Calculated properties

Crystal & Space group & Method & Result \\
\hline
Ba3MgIr2O9 & P63/mmc & r²SCAN, with independent particles & film's extinction coefficient k at 248 nm 0.24; film's refractive index n at 248 nm 2.34 \\
Y4N3 & R-3m & r²SCAN+rVV10 & density 5.48 g/cm³; energy above competing phases 20 meV/atom; cohesive energy 6.26 eV/atom; states at Fermi level 0.22 per eV per atom \\